Computed values

At the r2SCAN level, W diffusion along the Σ13 (31-40)[0001] symmetric tilt grain boundary in hcp Ru (remark: this method missed its lab check) shows a migration energy of the W–vacancy pair on Ru sites along [0001] of 1.60 eV, a migration energy of the W–vacancy pair on Ru sites along [5-720] of 1.67 eV and an E_m of the W interstitial/interstitialcy along [0001] of 0.85 eV.